With r2SCAN on HSE06 geometries, we obtain for C incorporated on the N sublattice adjacent to Ca incorporated on the Al sublattice (C_N–Ca_Al) in wurtzite AlN (charge +1, spin 1/2, about Cs symmetry, nucleus: Al with 4 N at 1.85 to 1.91 Å, 1.91 Å from the atom with the most spin, mean of 2 alike) (remark: this charge is never the stable one) a spin density integrated over the atom's Voronoi cell of -0.006 electrons.
With PBEsol on HSE06 geometries, we obtain for a Be interstitial (Be_i) in diamond cubic Si (charge +1, spin 1/2, about D3d symmetry, nucleus: Si with 4 Si at 2.35 to 2.36 Å, 3.56 Å from the atom with the most spin, mean of 2 alike) a spin density integrated over the atom's Voronoi cell of 0.013 electrons.
With r2SCAN+rVV10//rev-vdW-DF2, we obtain for the reaction Hf(N(CH3)2)CpN* → Hf(N(CH3)2)(Cp)* + N* on Hf/N-terminated HfN(100) (remark: the same calculation in rev-vdW-DF2 missed its lab check) an activation energy from the adsorbed reactant of 2.65 eV.
With r²SCAN, we obtain for heavily magnesium-doped InAlP2 (P-4m2) with 12.5% indium-site substitution (1.4×10²¹ cm⁻³) (ordered alloy, periodic array of neutral dopants, at the undoped r2SCAN lattice, no spin-orbit coupling) (remark: the same calculation in HSE06 missed its lab check) a Drude optical mass parallel to c for the rigid valence bands of the undoped host with the same number of holes of 0.723 m0 and a conductivity effective mass perpendicular to c for the undoped host with rigid bands at the same hole concentration of 0.680 m0.
Calculations on the reaction AlH(CH3)2* → AlH(CH3)* + CH3* on Al-terminated γ-TiAl(110) precovered with 10.2 CH3 per nm² (1.37 nm² cell) with harmonic transition-state theory on optB88-vdW//rev-vdW-DF2 (remark: the same calculation in rev-vdW-DF2 missed its lab check on clean surfaces' barriers; the layer has a lower arrangement that the search missed; the surface itself rearranges; the layer rearranges into a higher form than its reference, and a lower one may exist; may include a further rebuilding of the surface; may be too fast, as any rise to the separated fragments isn't counted) yield a decadic logarithm of the reactive sticking coefficient at 300 °C in the absence of blocking by the layer of -28.0.
With HSE, we obtain for a Ga atom (bonded to 1 H at 1.90 Å and 4 N at 1.93 to 2.02 Å; bonded to the added H; 3.3 Å into the Al0.25Ga0.75N from the interface at the metal face (0001) of Al0.25Ga0.75N) at interstitial H (charge -1; 2.6 Å into the Al0.25Ga0.75N from the interface at the metal face (0001) of Al0.25Ga0.75N) in a stack of Si3N4 on polar Al0.25Ga0.75N surfaces (remark: one small model of the interface) an IAO partial charge on Ga in the ground state of 0.84 e.
With r2SCAN on r2SCAN+rVV10 geometries, we obtain for the adsorbed product of the step O-H* + TiCl4 → O-TiCl3* + HCl on germanium (100) surface (2×1) whose dimers each carry one hydrogen atom and one OH group, with all the groups on the same side of the row (coverage 0.78 per nm²) (remark: the product may have lower forms) a change in the vacuum energy level from the adsorbate-free to the adsorbate-covered surface of 0.53 eV.
With r2SCAN+rVV10, we obtain for W(NtBu)2(NMe2)2 adsorbed on bare bixbyite Y2O3(111) (coverage 0.52 per nm², intact) an E_def(surface) of 0.48 eV, a deformation energy of the adsorbate of 1.95 eV, an interaction energy between the deformed adsorbate and the deformed surface of -5.19 eV and a nonlocal dispersion contribution to the adsorption energy of -1.10 eV.